According to LDA, a two-dimensional structure of MoSe₂ has an average two-dimensional elastic modulus E_2D of 118.8 N/m.

According to PBEsol, a sheet of WS2 has an average two-dimensional elastic modulus E_2D of 148.2 N/m.

At the PET-OMat-S (machine-learned potential) level, a two-dimensional structure of ZrSSe shows an average two-dimensional elastic modulus E_2D of 65.90 N/m.